DFT results

| Compound | Case | Theory | Remark | Result |
|---|---|---|---|---|
| one S guest atom on a free-standing graphene sheet with a one-ring, six-atom pore whose 6 pore-edge carbons each hold one H | position: landing site | r2SCAN+rVV10 | - | distance from the sheet's mid-plane 1.91 Å; Bader charge of S -0.08 e; magnetic moment in the PAW sphere of S 0.00 μB; shortest distance from the guest S to the sheet's C 1.83 Å; largest displacement of an atom of the sheet 0.58 Å; net spin moment 0.00 μB |
| one Cs atom on substrate-free monolayer 1H-MoSe₂ with a Mo-centred vacancy complex that includes all six Se neighbours, three from each face | where the atom settles on the sheet | r2SCAN+rVV10 | this method missed its lab check | distance from the sheet's mid-plane 3.02 Å |
| one Se atom on free-standing graphene bearing a 21.8° tilt boundary built from pentagons and heptagons | at the transition state for permeation | r2SCAN+rVV10 | bonds of the sheet break open | distance from the sheet's mid-plane 0.05 Å; Bader charge of Se 0.88 e; magnetic moment in the PAW sphere of Se 0.00 μB; shortest distance from the guest Se to the sheet's C 1.86 Å; largest displacement of an atom of the sheet 2.12 Å; deformation energy of the sheet 12.01 eV |
| single phosphorus atom on a pristine suspended single-layer 1H-MoS₂ membrane | at the transition state for permeation | r2SCAN+rVV10 | - | distance from the sheet's mid-plane 0.01 Å; Bader charge of P 0.32 e; magnetic moment in the PAW sphere of P 0.00 μB; shortest distance from the guest P to the sheet's Mo 2.20 Å; largest displacement of an atom of the sheet 0.38 Å; deformation energy of the sheet 3.60 eV |